Within HISS, a near-interfacial (V_O + N) defect in the a-Al2O3/bixbyite In2O3(001) heterostructure (at a depth of 1.9 Å in amorphous Al2O3 from interface 1) (remark: one site in one model; includes a wider rearrangement of the stack; a lower structure may be missing; not checked against measurements) is found to have a ΔE_pass (vs. molecular N2, EF at bixbyite In2O3 midgap, negative if exothermic) of 3.96 eV and a passivation reaction energy (negative if exothermic) from NH3, releasing 3/2 H2 (Fermi level at mid-gap of bixbyite In2O3) of 5.18 eV. an O vacancy with added N near the interface of amorphous Al2O3 on amorphous InGaZnO4 (2.5 Å into the amorphous InGaZnO4 from interface 2) was studied in HSE06 (remark: one site in one model; a nearby site is lower; a lower state of another sort isn't counted; a lower structure may be missing; includes a wider rearrangement of the stack; an unsure charge correction; not checked against measurements), where its ΔE of the passivation reaction with N2 molecules as reference, EF = midgap of a-InGaZnO4 (ΔE < 0 exothermic) equals 0.64 eV and its passivation energy relative to NH3 less 3/2 H2, EF at midgap of amorphous InGaZnO4 (negative if exothermic) equals 1.75 eV. Within r2SCAN, oxygen-vacancy–nitrogen complex near the amorphous SiO2/amorphous InGaZnO4 interface (model no. 2) (at a depth of 3.2 Å in amorphous InGaZnO4 from interface 1) (remark: one site in one model; a nearby site is lower; a lower state of another sort isn't counted; a lower structure may be missing; not checked against measurements) is found to have a ΔE of the passivation reaction with N2 molecules as reference, EF = midgap of a-InGaZnO4 (ΔE < 0 exothermic) of 1.07 eV and a passivation energy relative to NH3 less 3/2 H2, EF at midgap of amorphous InGaZnO4 (negative if exothermic) of 2.06 eV. Within r2SCAN, O-deficient site (V_O) with added N close to the a-Al2O3/a-InGaZn4O7 interface (at a depth of 0.2 Å in amorphous InGaZn4O7 from interface 2) (remark: one site in one model; a lower structure may be missing; not checked against measurements) is found to have a ΔE of the passivation reaction with N2 molecules as reference, EF = midgap of a-InGaZn4O7 (ΔE < 0 exothermic) of 1.97 eV and a passivation energy relative to NH3 less 3/2 H2, EF at midgap of amorphous InGaZn4O7 (negative if exothermic) of 2.96 eV.